Zn3Pt3TiHf2 (space group Cmcm, orthorhombic); PBEsol; net magnetic moment μ: 0.00 μ_B/atom
CaYAl6 (space group P4/mmm), spin-orbit: if heavy; phonons alone in r2SCAN, at 300 K; electron-phonon resistivity ρe-ph at T = 300 K: 12.15 micro-ohm cm; conduction-electron mean free path at 300 K calculated with r2SCAN plus any correction for spin-orbit interaction: 13.1 nm
Mg3LaSb5Se6S6 (space group Cm, monoclinic); HSE06; calculated band gap in the presence of spin-orbit coupling: 2.04 eV
AlPd2 (space group Fm-3m, cubic); PBEsol; ΔHf: -0.65 eV per atom
AlSiP (space group P3m1, trigonal); r2SCAN+rVV10; effective electron mass mn* in the direction of lowest mass: 0.33 m_e; heaviest principal electron mass: 0.37 m_e; CB to CB+1 separation ΔE at the CBM k-point: 0.46 eV; minimum energy separation to the next conduction band for states near the CBM: 0.45 eV; abs(Ec↑ − Ec↓): 0.00 eV; lowest hole effective mass in any crystal direction: 0.37 m_e
In2HgO4 (space group Fd-3m, cubic), temperature: 300, grain: 20; Boltzmann equation in r2SCAN+rVV10; direction-averaged lattice contribution to the thermal conductivity at 300 K from Boltzmann transport theory at the r2SCAN level: 4.13 W/m-K; r2SCAN BTE phonon thermal conductivity κph in the direction of poorest heat conduction at 300 K: 4.13 W/m-K; max/min LTC anisotropy at 300 K (DFT-r2SCAN + BTE): 1.00; mean fractional phonon linewidth at T = 300 K from r²SCAN Boltzmann transport calculations: 2.23 %; off-diagonal fraction κOD/κL at 300 K (BTE, r2SCAN): 10.58 %; r²SCAN+rVV10 κl,avg at T = 300 K and grain size d = 20 nm: 2.58 W/m-K
In2Cu2Te3I2 (space group C2, monoclinic); r2SCAN+rVV10; net magnetic moment μ: 0.00 μ_B/atom
germanium monoarsenide (GeAs) (space group R3m, rhombohedral); r2SCAN; net magnetic moment μ: 0.00 μ_B/atom
CrLi3F6 (space group R3, rhombohedral); derived from harmonic phonons (r2SCAN+U, with PBEsol+U's Born charges); r2SCAN+U lattice heat capacity per unit volume at 298 K in the harmonic approximation: 3.43 MJ/(m³·K)
Mn4RbO8 (space group P2/m, monoclinic); r2SCAN (remark: the magnetic order is undecided); net magnetic moment μ: 0.08 μ_B/atom
Ta3Na2S6 (space group R32, rhombohedral); linear response in r2SCAN; λe-ph: 0.46
ordered Mg0.5Cd0.5S (space group P3m1, trigonal), temperature: 300; Boltzmann equation in r2SCAN+rVV10; direction-averaged lattice contribution to the thermal conductivity at 300 K from Boltzmann transport theory at the r2SCAN level: 8.25 W/m-K; minimum over directions of the lattice thermal conductivity (LTC) at 300 K using r²SCAN with a dispersion correction: 3.13 W/m-K; maximum-to-minimum directional phonon thermal conductivity ratio at 300 K from vdW-corrected r²SCAN: 3.5; average frequency-normalised phonon broadening at 300 K from r2SCAN including dispersion interactions: 1.1 %; off-diagonal fraction κOD/κL at 300 K (BTE, r2SCAN): 1.67 %